1. post-reaction complex of the ligand exchange MoO2F2 + SiH(CH3)3 → MoH(O)2F + SiF(CH3)3 in the gas phase, singlet: ωB97X-D3(BJ) entropy difference ΔS vs. free reactants (298 K, 1 bar) -146.3 J/(mol K), net charge of the first reactant fragment from Hirshfeld population analysis -0.18 e
2. clean p(2×2)-reconstructed Si(100) surface with asymmetric (buckled) dimers after uptake of 6.8 HBr/nm², 1.18 nm² cell: r²SCAN+rVV10 (remark: a rebuilt layer, which a real surface needn't reach; from a provisional projection) mean ICOHP per H-Si bond, added H with 1 Si neighbors -6.16 eV, average H–Si ICOBI of added H atoms coordinated to 1 Si 0.93
3. amorphous In-Zn mixed oxide with a molar In-to-Zn ratio of 1:3, Zn atom (bonded to 4 O; 3.10 Å from the defect) at two interstitial H from a split H2 (charge 0; as one H on metal and a hydroxyl; the metals nearest to either H are Zn at 1.6 Å, Zn at 1.7 Å, Zn at 2.5 Å, Zn at 2.5 Å and In at 2.7 Å): r2SCAN (remark: such values missed their lab check; a learned potential made the glass; includes a lasting rearrangement of the glass) electric quadrupole interaction constant C_Q(⁶⁷Zn) 16.0 MHz, η_Q 0.24
4. monoclinic HfO2 (space group P21/c), La on Hf's site next to interstitial Cu, charge -1, spin 1/2, about C1 symmetry, nucleus: Hf with 7 O at 2.10 to 2.26 Å and 1 Cu at 2.69 Å, 2.69 Å from the atom with the most spin: HSE06 (remark: hardly checked against measurements for such a metal; this charge is never the stable one; the orbital term is left out, and may be large; the isotropic part lacks core polarization) ¹⁷⁷Hf isotropic hyperfine parameter a_iso -1.06 MHz, axial part (A∥ − A_iso)/2 of the ¹⁷⁷Hf hyperfine tensor 3.89 MHz
5. HfSiO4 (space group No. 141), Si–vacancy defect pair (Si_Hf–v_O), charge -1, spin 1/2, about C1 symmetry, nucleus: Si with 3 O at 1.74 to 1.76 Å, part of the defect and with the most spin: HSE06 (remark: the isotropic part lacks core polarization) isotropic hyperfine constant a(²⁹Si) -2406 MHz, silicon-29 dipolar hyperfine coupling constant (A∥ − A_iso)/2 -49.4 MHz
6. amorphous Ga-Zn mixed oxide with a molar Ga-to-Zn ratio of 1:1, O atom (bonded to 3 Ga and 1 Zn; 2.51 Å from the defect) at an O vacancy (charge 0; the missing O was bonded to 1 Ga and 3 Zn; nearest metals Zn at 1.6 Å, Zn at 1.6 Å, Zn at 1.9 Å, Ga at 2.2 Å and Ga at 3.2 Å): LAK on r²SCAN geometries (remark: such values missed their lab check; a learned potential made the glass) NQCC C_Q for ¹⁷O 2.85 MHz
7. a 2-atom Ru cluster on bare C54-TiSi2(001), lowest form found, including any reaction with the surface: PBEsol (remark: the same calculation in r2SCAN+rVV10 missed its lab check; it reacts with the surface, and a lower structure may well be missing; the thin slab distorts; the surface is metastable, as it has a lower form) formation energy per atom with respect to bulk metal -1.13 eV, E_b/n relative to isolated gas-phase atoms (positive = bound) 8.90 eV
8. the aqueous cleavage of the Sn-O bond of Sn(OH)3-OSn(OH)3 (a cluster model of SnO2) by H3PO4, no further explicit waters, etchant at 1 mol/L, a path on which the metal first binds the new group: ωB97M-V/SMD//B3LYP-D4 (remark: this method missed its lab check; the metal has fewer neighbors than in many solids, so may react far more easily than its film; the metal may hold too few waters; ωB97M-V's barriers on metals are below measured ones; forms with a further bridge, which can be much lower, were left out) Gibbs free energy of activation ΔG‡ at 25 °C for the greatest climb from the reactants or any previously reached minimum 44.5 kJ/mol, base-10 logarithm of the per-bond Eyring rate in s⁻¹ at 25 °C and an etchant concentration of 1 mol L⁻¹ 5.0
9. gas-phase ion-pair formation e⁻ + CuF(hfac) → CuF⁺ + hfac⁻ + e⁻, hfac: hexafluoroacetylacetonato: B2GP-PLYP-D3(BJ)//ωB97X-D3(BJ) (remark: not checked against measurements) thermodynamic threshold (T = 0 K) 9.70 eV
10. monoclinic ZrO2 (space group P21/c), Mg on Zr's site next to Si on Zr's site, charge -1, spin 1/2, about C1 symmetry, nucleus: Zr with 7 O at 2.04 to 2.30 Å, 2.15 Å from the atom with the most spin: DD-PBE0 on HSE06 geometries (remark: this charge is never the stable one; the isotropic part is numerically unsure by about 3 MHz; the isotropic part lacks core polarization) a_iso(⁹¹Zr) 8.41 MHz
11. clean Ge(001) 2×1, reaction SbH3(g) → SbH2* + H* (dissociative adsorption; SbH2 goes to the Ge atom and H to the Sn atom) at neighbouring atoms of two dimers in one row (bare Ge and bare Sn), 2.56 nm² cell: HSE06-D3(BJ)//r²SCAN+rVV10 (remark: r2SCAN+rVV10 missed its lab check on barriers; a barrierless path may exist) E_a (relative to the adsorbed state) 0.53 eV, apparent activation energy (TS relative to the separated reactants) -0.48 eV, energy barrier of the reverse step 0.97 eV
12. methyl-terminated OSG (SiCOH) with Me/Si = 1.0 (Si22C22O33H66 cell), reaction Si-O + H2S → Si-SH + H-O of one molecule with one Si-O bond, lowest found in a search over such bonds: r²SCAN on r²SCAN+rVV10 geometries (remark: the same calculation in r2SCAN+rVV10 missed its lab check on reaction energies; the glass is a bond-switching model) reaction energy ΔE referenced to the isolated molecule and the bare glass, negative if favorable 0.30 eV
13. amorphous In-Zn oxide (In:Zn = 1:2), defect-free: LAK on r²SCAN geometries (remark: such values missed their lab check; a learned potential made the glass) highest average absolute ⁶⁷Zn quadrupole coupling constant C_Q of 7 quenched models 22.5 MHz, 1σ scatter of the mean quadrupole coupling constant magnitude C_Q of ⁶⁷Zn over 7 quenched samples 1.0 MHz
14. β-Si3N4, Nb atom occupying a Si lattice site (Nb_Si), charge -1, spin 1, about Cs symmetry, nucleus: N with 2 Si at 1.69 Å and 1 Nb at 2.13 Å, 2.13 Å from the atom with the most spin: HSE06 nitrogen-14 hyperfine interaction tensor eigenvalue closest to zero -3.34 MHz, nitrogen-14 hyperfine interaction tensor eigenvalue with the middle absolute value -3.88 MHz, largest-magnitude principal value of the ¹⁴N hyperfine tensor -4.61 MHz, core polarisation term of the ¹⁴N isotropic HFCC -0.38 MHz
15. amorphous Ga-Zn oxide (Ga:Zn = 2:1), O atom (bonded to 2 Ga and 1 Zn; 2.71 Å from the defect) at interstitial H (charge +1; as a hydroxyl; nearest metals Ga at 2.3 Å, Ga at 2.4 Å, Ga at 2.6 Å, Ga at 3.3 Å and Ga at 3.3 Å): r2SCAN (remark: not checked against measurements; a learned potential made the glass; without the cell's charged background, about 0.2 eV higher per unit of positive charge; with the core hole its sign may differ) O 1s XPS binding energy shift (initial-state approximation) referenced to the mean of all O sites in the defect-free film 0.30 eV, ΔE_B(O 1s, initial state) with respect to the same site in the defect-free cell 0.03 eV
16. adsorbate-free cubic-phase TaN(100) with structural distortion, C atom (bonded to F and 2 C) of intact adsorbed hexafluorobutadiene, coverage 0.65 per nm²: RPBE ΔSCF on r²SCAN+rVV10 geometries (remark: its lab check passed, but had no case like this; the thin slab distorts; the surface is metastable, as it has a lower form; the slab is probably too thin, so it may be 0.4 eV off; at best metastable, as a reacted form is lower) C 1s binding energy (referenced to the Fermi level, calibrated to one measured line) 286.72 eV
17. SiO2(101) (α-cristobalite, 4.9 single silanols/nm²), band of the skeletal bend at CH bonded to two C and O (mixed with the skeletal bend at Hf bonded to five O; the lower in wavenumber of 2 such; one mode per cell) at the reacting site after the step O-H* + Hf(OiPr)4 → O-Hf(OiPr)3* + iPrOH, 1.6 nm² cell: PBEsol (remark: not checked against measurements; another conformer than in r2SCAN+rVV10; the product may have lower forms) infrared intensity per cell for polarization perpendicular to the surface 12 km/mol
18. wurtzite ZnO (space group P63mc), Pb on Zn's site, neutral, 1e20 defects/cm³, 300 K, relaxation-time approximation: PBEsol (partly with r²SCAN force constants) + T-matrix and Boltzmann transport (remark: the same calculation in r2SCAN missed its lab check) frequency below which phonons carry 50% of the heat 2.7 THz, phonon MFP at 50% thermal conductivity accumulation 38 nm
19. H interstitial in the interfacial region of Al2O3 on In-terminated (001) InAs, 2.0 Å into the InAs from interface 2, the lower cation-terminated (001) face of InAs against Al2O3, bonded to 1 As at charge +1, bonded to 1 In at charge -1: HSE06 (remark: one site in one model) total spin magnetization in charge state 0 1 μ_B, d_min of the H atom (bond to As, q = 0) 1.604 angstrom, net atomic charge on the H atom from IAO population analysis, charge state 0 -0.02 e, highest Hirshfeld atomic spin density, on In, q = 0 0.24 μ_B
20. gas-phase reaction SnClI + HI → SnI2 + HCl: PBE0-D3(BJ)//ωB97X-D3(BJ) enthalpy of reaction at 298 K -19.4 kJ/mol
21. GaF3(01-12) at its fivefold site, reaction Ga* + 3 F* + 2 SiBr4(g) → Ga vacancy + GaFBr2(g) + 2 SiFBr3(g) at a top Ga atom (originally bonded to 5 F), 2.01 nm² cell: HSE06-D3(BJ)//r²SCAN+rVV10 (remark: r2SCAN+rVV10 missed its lab check on which materials etch) overall energy of reaction per atom etched 2.19 eV
22. Ti-site Pd in amorphous Ru50Ti50, mean over sites: RPBE on r²SCAN geometries (remark: not checked against measurements; a learned potential made the glass; only 1 site gave a value; sites were chosen for an easy hop of the host's atom) binding energy with an adjacent titanium vacancy, positive when binding is favorable 0.07 eV, barrier to jump into a neighbouring Ti vacancy 0.86 eV
23. Pd diffusion along the coincidence interface of Rh(111) with Ti-terminated TiN(111), matched at 16:13 surface cells, rotated by 13.9°, TiN strained by -0.4% and -0.4%: RPBE (remark: the same calculation in r2SCAN missed its lab check; an idealized interface; metastable, as the host can rebuild around the defect) activation enthalpy of diffusion in the [-101] direction, including any defect formation enthalpy 2.93 eV, activation enthalpy of diffusion in the [1-21] direction, including any defect formation enthalpy 2.93 eV, activation energy in the easiest direction minus the bulk value -0.38 eV, activation energy in the easiest direction minus the bulk value, plus the segregation energy -0.54 eV
24. HfC (space group No. 225), Ge diffusion via vacancies, on Hf's site, paired with a vacancy of Hf: PBEsol on r²SCAN geometries (remark: not checked against measurements; activation energies built on it missed their lab check) migration energy for three-dimensional diffusion 5.74 eV, E_saddle,max (solute hops) − E_min (solute–vacancy pair) 2.49 eV